compound & system & functional & remark & E$_{ads}$ (negative for stable adsorption) [eV] \\
\hline
RuCpEt(CO)2 adsorbed on α-cristobalite SiO2(101) with 2.4 OSiMe3 and 2.4 OH per nm² & coverage 0.61 per nm², intact & ωB97M-V//r2SCAN+rVV10 & not checked against measurements; one of several forms of this termination & -0.61 \\